HSE06 predicts that Nb on Hf's site next to S on O's site in monoclinic HfO2 in P21/c (charge 0, spin 1/2, on the O site with 3 Hf at a mean 2.08 Å, about C1 symmetry, nucleus: Nb with 6 O at 2.09 to 2.23 Å and 1 S at 2.31 Å, part of the defect and with the most spin) (remark: transition-metal guests' couplings missed their lab check; much of the isotropic part may be the PAW potential's error; the PAW potential put a test molecule's isotropic part far off; the orbital term is left out, and may be large) has an isotropic ⁹³Nb hyperfine coupling a of -222 MHz.